First-principles data

[PBEsol ΔSCF on r2SCAN+rVV10 geometries] TaN(100) (cubic, clean, distorted) (remark: its lab check passed, but had no case like this; the thin slab distorts; the surface is metastable, as it has a lower form): Fermi-referenced N 1s binding energy of the interior line in the bulk, calibrated using one measured line = 398.64 eV
[r2SCAN+rVV10] MoO2Cl2 on clean Cu(111), 1.14 intact molecules per nm² (remark: partly dissociated, with a bond stretched by over 18%; at best metastable, as a reacted form is lower in r2SCAN+rVV10): shortest bond from adsorbate Mo to surface Cu = 2.46 Å, shortest bond from adsorbate Cl to surface Cu = 2.35 Å, shortest bond from adsorbate O to surface Cu = 2.09 Å, largest Mo-Cl bond length change, adsorbed minus free molecule = 0.554 Å, largest Mo-O bond length change, adsorbed minus free molecule = 0.104 Å
[PBEsol on rescaled r2SCAN geometries] wolfram [Im-3m, no. 229], freestanding 0.86-nm-diameter nanowire oriented along the [111] direction, 10 atoms/cell (remark: this method missed its lab check on elements' work functions): work function = 4.34 eV
[PBEsol on r2SCAN geometries] Ru at an Hf site in a-Hf41Si11N48, site average (remark: not checked against measurements; a learned potential made the glass; some hops differ from the host atom's; some hops don't start from their lowest state; sites were chosen for an easy hop of the host's atom): dopant–vacancy pair binding energy, adjacent Hf vacancy, positive if attractive = -0.52 eV
[CCSD(T)//ωB97X-D3(BJ)] dissociative electron attachment to gas-phase IrOF2 yielding IrOF⁻ + F (remark: not checked against measurements; some of this molecule's thresholds have a large triples correction): thermochemical reaction threshold ΔE(0 K) = 0.60 eV
[r2SCAN (VASP)] indium monophosphide [F-43m, no. 216], As_In at the (111) CTB, rotational twin, charge state 0 (remark: not checked against measurements): E_seg at the site nearest the fault plane, negative for binding = -0.017 eV, minimum segregation energy among sites near the fault, negative if attractive = -0.054 eV, change in the fault energy per 1% of sites (of the In sites, estimated for a dilute random solution) = -0.8 mJ/m²
[rev-vdW-DF2//r2SCAN+rVV10] originally adsorbate-free Si(111) in the (2×2) adatom/rest-atom reconstruction, with 7.8 H nm⁻² added by adsorption, removal of one surface atom as SiH4(g), cell area 1.53 nm² (remark: not checked against measurements; a rebuilt layer, which a real surface needn't reach; an upper bound): E_rem, lowest value among the sites found, any ligands sourced from the surface = 3.35 eV
[optB88-vdW//r2SCAN+rVV10] amorphous HfO2 with 6.7×10¹⁴ OH/cm², reaction O-H* + Hf(OtBu)4 → O-Hf(OtBu)3* + tBuOH (Hf(OtBu)4 = tetrakis(tert-butoxo)hafnium) at a full inhibitor layer of acetylacetone (enol) (bound by Hacac + OH* → C5H7O2* + H2O; 3.3 per nm²), less one molecule per cell,, supercell area of 1.19 nm² (remark: not checked against measurements; a surface atom is drawn up, over an unknown barrier; an unconfirmed saddle; one patch of a glass that a learned potential made): saddle-point energy relative to the isolated reactants = 0.57 eV, shift of the transition-state energy by the inhibitor, inhibited less uninhibited surface, each at its best site = 2.62 eV
[r2SCAN+rVV10] tetragonal (P4mm) PbTiO3(001) sandwiched between short-circuited Pt(001) electrodes, 17 cation planes thick, ending in PbO, fcc Pt strained to fit the film, abrupt single-domain model, with Ca in place of all the outermost cations at its top interface, polarized toward the top interface (remark: not checked against measurements; carriers spilled into the film in r2SCAN+rVV10, so barriers and fields reflect a pinned band edge, not the interface): internal electric field along the film normal (positive along the polarization) = -4.4 MV/cm
[DD-PBE0] F on O's site in amorphous InGaZnO4 (cooled at 270 K/ps), at an O site originally bonded to Ga at 1.90 Å, Zn at 1.98 Å, Zn at 2.05 Å, In at 2.19 Å (remark: a learned potential made the glass; not checked against measurements; one site in one model): energy change on filling the oxygen vacancy from ½F2 (charge 0 before and +1 after, Fermi level at the conduction band edge, negative if favourable) = -4.65 eV, energy change on filling the oxygen vacancy from ½F2 (charge +2 before and +1 after, Fermi level at the conduction band edge, negative if favourable) = -4.48 eV
[optB88-vdW//rev-vdW-DF2] the reaction NH2NH* → NHNH* + H* on Mo(110) (remark: the same calculation in rev-vdW-DF2 missed its lab check): activation barrier relative to the adsorbed reactant = 1.02 eV
[PBE0-D3(BJ)//ωB97X-D3(BJ)] gas-phase proton-transfer reaction MoO2I2 + CH3OH → MoO2(CH3O)I + HI (remark: the same calculation in ωB97M-V missed its lab check on activation energies): ΔH‡(298 K) relative to separated reactants on the singlet surface = 37.0 kJ mol⁻¹
[rev-vdW-DF2] Ir on Pt's site beside a vacancy of Se in free-standing monolayer 1T-PtSe2: q at EF = E_VBM + Eg/2 = 0.00 e
[HSE06 + Boltzmann transport with a constant mean free path] LaNi2Sn2 [P4/nmm, no. 129], r2SCAN-optimized geometry (remark: the same calculation in r2SCAN missed its lab check): 295 K ordinary Hall coeff. (low field, B along a, − for electrons, + for holes) = 1.87 ×10⁻¹⁰ m³/C, low-field ordinary RH (295 K, H ∥ c) = -0.545 ×10⁻¹⁰ m³/C, direction-averaged initial slope dρ_H/dB of the ordinary Hall resistivity at 295 K (negative if electron-like) = 1.07 ×10⁻¹⁰ m³/C
[HSE06 on r2SCAN geometries] amorphous Ga-Zn oxide (Ga:Zn = 1:1), Zn atom (neighbours O at 1.91, 1.91 and 2.00 Å; nearest metal Zn at 2.80 Å; 4.52 Å from the defect) at an O vacancy (charge +1; the missing O was bonded to 2 Ga and 1 Zn; nearest metals Ga at 1.9 Å, Zn at 1.9 Å, Ga at 2.5 Å, Zn at 3.0 Å and Ga at 3.4 Å) (remark: a learned potential made the glass; this form is never the stable one in HSE06): atomic s spin population ρs in the PAW sphere = 0.002 electrons, l = 1 projected spin population in the atom's PAW augmentation sphere = 0.001 electrons, on-site d spin population (PAW sphere) = 0.001 electrons
[r²SCAN] Ru2Al3 [I4/mmm, no. 139], Co_Al, 4e sublattice of Al: defect relaxation volume (245-site supercell) = -2.0 Å^3, shortest defect–Ru distance = 2.54 Å, off-centre displacement of the Co defect atom from its site = 0.07 Å, Q_Bader(Co), defect atom = -0.32 e, m_loc(Co defect), sign relative to the total moment of the cell = 1.94 Bohr magnetons